Computed values

Formula & System & Functional & Remark & Result \\
\hline
gaseous Se(SiH3) & name: (silyl)selenium & G0W0@ωB97X-D3(BJ)//ωB97X-D3(BJ) & not checked against measurements & binding energy of occupied level 7 (counted from the highest, with levels of like energy grouped) 13.4 eV; binding energy of occupied level 8 (counted from the highest, with levels of like energy grouped) 17.8 eV; binding energy of occupied level 9 (counted from the highest, with levels of like energy grouped) 18.0 eV; binding energy of occupied level 10 (counted from the highest, with levels of like energy grouped) 21.3 eV; binding energy of occupied level 11 (counted from the highest, with levels of like energy grouped) 22.3 eV \\
gaseous LaF3 & name: lanthanum trifluoride & G0W0@ωB97X-D3(BJ)//ωB97X-D3(BJ) & not checked against measurements & binding energy of occupied level 7 (counted from the highest, with levels of like energy grouped) 34.7 eV \\